DFT results

crystal & space group & functional & remark & result \\
\hline
ordered AgIn$_{0.5}$Ga$_{0.5}$TeSe & C2 & r2SCAN+rVV10 & - & C$_{11}$ 77.7 GPa; C$_{12}$ 44.1 GPa; C$_{13}$ 32.1 GPa; C$_{22}$ 58.7 GPa; C$_{23}$ 44.6 GPa; C$_{33}$ 74.4 GPa \\
Tl2Re3S6 & C2/c & r²SCAN & - & C$_{44}$ 29.2 GPa; C$_{55}$ 13.5 GPa; C$_{66}$ 23.5 GPa; C$_{15}$ 4.7 GPa; C$_{25}$ -3.6 GPa; C$_{35}$ -2.1 GPa \\
BaZn$_3$Al$_2$ & Cmcm & r²SCAN & - & C$_{44}$ 14.7 GPa; C$_{55}$ 26.2 GPa; C$_{66}$ 41.5 GPa \\
high-temperature Ba$_3$Y(BO$_3$)$_3$ & - & r²SCAN & - & C$_{15}$ 8.7 GPa \\
Sn$_2$(BF$_4$)F$_3$ & Pnma & r2SCAN+rVV10 & - & C$_{11}$ 20.1 GPa; C$_{12}$ 14.8 GPa; C$_{13}$ 18.2 GPa; C$_{22}$ 59.1 GPa; C$_{23}$ 12.3 GPa; C$_{33}$ 29.0 GPa \\
NH$_4$B$_6$PO$_{10}$(OH)$_4$·H$_2$O & P$\bar{1}$ & r2SCAN+rVV10 & - & C$_{24}$ 1.3 GPa; C$_{25}$ 7.7 GPa; C$_{26}$ -16.8 GPa; C$_{34}$ -8.0 GPa; C$_{35}$ 24.8 GPa; C$_{36}$ -13.5 GPa \\
Na3InS3 & C2/c & r2SCAN+rVV10 & - & C$_{44}$ 14.4 GPa; C$_{55}$ 11.5 GPa; C$_{66}$ 14.0 GPa; C$_{15}$ -9.6 GPa; C$_{25}$ -1.6 GPa; C$_{35}$ 0.1 GPa \\
Co$_3$Ni$_4$Pd & C2/m & r²SCAN & - & C$_{11}$ 347 GPa; C$_{12}$ 156 GPa; C$_{13}$ 132 GPa; C$_{22}$ 241 GPa; C$_{23}$ 195 GPa; C$_{33}$ 322 GPa \\
V$_2$RhIr & Cmmm & r²SCAN & - & C$_{11}$ 412 GPa; C$_{12}$ 199 GPa; C$_{13}$ 201 GPa; C$_{22}$ 352 GPa; C$_{23}$ 188 GPa; C$_{33}$ 339 GPa \\
NbNiRh & Amm2 & r²SCAN & - & C$_{44}$ 96.1 GPa; C$_{55}$ 47.6 GPa; C$_{66}$ 100 GPa \\
V$_4$CSe$_5$ & C2/m & r²SCAN & - & C$_{11}$ 30.0 GPa; C$_{12}$ 9.9 GPa; C$_{13}$ 11.7 GPa; C$_{22}$ 145 GPa; C$_{23}$ 36.7 GPa; C$_{33}$ 123 GPa \\
CsCu$_2$NbTe$_4$ & Pna2$_1$ & r2SCAN+rVV10 & - & C$_{44}$ 17.5 GPa; C$_{55}$ 15.2 GPa; C$_{66}$ 4.8 GPa \\
Nb5As4 & I4/m & r²SCAN & - & C$_{11}$ 183 GPa; C$_{12}$ 111 GPa; C$_{13}$ 64.4 GPa; C$_{33}$ 204 GPa; C$_{44}$ 88.1 GPa; C$_{66}$ 70.5 GPa \\
Ca2LaYSe4 & P2/m & r2SCAN+rVV10 & - & C$_{11}$ 116 GPa; C$_{12}$ 33.4 GPa; C$_{13}$ 48.4 GPa; C$_{22}$ 116 GPa; C$_{23}$ 48.3 GPa; C$_{33}$ 100 GPa \\
SnSb$_2$Se$_5$ & P1 & r2SCAN+rVV10 & - & C$_{11}$ 32.9 GPa; C$_{12}$ 3.9 GPa; C$_{13}$ 7.0 GPa; C$_{22}$ 16.5 GPa; C$_{23}$ 13.9 GPa; C$_{33}$ 29.8 GPa \\
CsTlMn$_2$Cl$_6$ & C2/c & r2SCAN+U+rVV10 & elastically unstable & C$_{11}$ 17.9 GPa; C$_{12}$ 8.9 GPa; C$_{13}$ 7.2 GPa; C$_{22}$ 12.7 GPa; C$_{23}$ 6.7 GPa; C$_{33}$ 16.0 GPa \\
Ca$_2$TeO$_5$ & C2/c & r²SCAN & - & C$_{44}$ 71.2 GPa; C$_{55}$ 64.3 GPa; C$_{66}$ 42.9 GPa; C$_{15}$ 16.1 GPa; C$_{25}$ -3.1 GPa; C$_{35}$ -24.4 GPa \\
BaSrMgSe$_3$ & Pnma & r2SCAN+rVV10 & - & C$_{11}$ 71.9 GPa; C$_{12}$ 29.3 GPa; C$_{13}$ 30.3 GPa; C$_{22}$ 79.0 GPa; C$_{23}$ 23.2 GPa; C$_{33}$ 72.8 GPa \\
talc-1A (Mg$_3$Si$_4$O$_{10}$(OH)$_2$) & - & r2SCAN+rVV10 & - & C$_{45}$ -12.6 GPa; C$_{46}$ 0.1 GPa; C$_{56}$ -0.5 GPa \\
Ba$_3$Ge$_2$B$_6$O$_{16}$ & P$\bar{1}$ & r²SCAN & - & C$_{24}$ 0.1 GPa; C$_{25}$ 1.6 GPa; C$_{26}$ 10.2 GPa; C$_{34}$ 9.0 GPa; C$_{35}$ -2.3 GPa; C$_{36}$ -7.5 GPa \\
LaAgZnAl$_2$ & I$\bar{4}$m2 & r²SCAN & - & C$_{11}$ 140 GPa; C$_{12}$ 33.9 GPa; C$_{13}$ 59.7 GPa; C$_{33}$ 121 GPa; C$_{44}$ 45.8 GPa; C$_{66}$ 38.5 GPa \\
Ti4SiN3 & P63/mmc & r²SCAN & - & C$_{11}$ 404 GPa; C$_{12}$ 135 GPa; C$_{13}$ 149 GPa; C$_{33}$ 416 GPa; C$_{44}$ 177 GPa \\
potassium germanide & I4$_1$/acd & r²SCAN & - & C$_{11}$ 29.7 GPa; C$_{12}$ 10.7 GPa; C$_{13}$ 11.3 GPa; C$_{33}$ 33.7 GPa; C$_{44}$ 11.8 GPa; C$_{66}$ 11.6 GPa \\
Ag$_2$GeTe$_2$Se & Cmc2$_1$ & r2SCAN+rVV10 & - & C$_{11}$ 63.8 GPa; C$_{12}$ 41.9 GPa; C$_{13}$ 36.6 GPa; C$_{22}$ 68.0 GPa; C$_{23}$ 34.5 GPa; C$_{33}$ 75.5 GPa \\